DFT results

1. Zr2Be3Si (P-6m2): DFT-PBEsol resistivity at 300 K of a square wire 8 nm wide 24.8 μΩ cm
2. Sc4H7 (P-43m): DFT-PBEsol resistivity at 300 K of a square wire 8 nm wide 50.3 μΩ cm, product of density and phonon-limited resistivity at 300 K 53.9 μΩ cm g/cm³